DFT results

1. monoclinic HfO2 (P21/c): DFT-PBE energy relative to the C2/m structure -42.65 meV/atom
2. B20 CoGe (P213): DFT-PBEsol energy relative to the C2/m structure -7.18 meV/atom
3. HfZrO4 (P21/c): DFT-PBE energy relative to the C2/m structure -40.31 meV/atom
4. anatase TiO2 (I41/amd): LDA+U energy relative to the C2/m structure -23.87 meV/atom
5. InTe (indium monotelluride) (P6₃/mmc): PBEsol+D3(BJ) energy relative to the C2/m structure 40.29 meV/atom
6. AuIn₃ (P6₃/mmc): RPBE+D3 (remark: doubtful: it includes the strain energy of another functional's geometry) energy relative to the C2/m structure 47.67 meV/atom
7. α-gallium oxide (R-3c): DFT (LDA) energy relative to the C2/m structure -47.73 meV/atom
8. Bi (Im-3m): DFT-PBE (remark: doubtful: it includes the strain energy of another functional's geometry) energy relative to the C2/m structure 97.56 meV/atom
9. gray selenium: rev-vdW-DF2 energy relative to the C2/m structure -126.3 meV/atom
10. y-yttrium disilicate: DFT-PBE (remark: doubtful: it includes the strain energy of another functional's geometry) energy relative to the C2/m structure 10.92 meV/atom
11. LiCuO₂ (R-3m): DFT-PBEsol (remark: not the ground state; doubtful) energy relative to the C2/m structure 77.48 meV/atom
12. hexagonal gadolinium oxide: rigid-ion Morse (force field) energy relative to the C2/m structure 66.16 meV/atom